Calculated properties

formula; case; functional; nearest surface Ir distance from adsorbate C [Å]; maximum Ir-C bond length within the adsorbate [Å]; length of the longest C-C bond within the adsorbed species [Å]; carbon–hydrogen bond length in the adsorbate [Å]
Ir(CH₂CHCH₂)₃ adsorbed on Ir(111) already carrying 5.0 CH₃C adsorbates per square nanometre; 1.61 nm² surface supercell; rev-vdW-DF2; 2.15; 2.23; 1.49; 1.16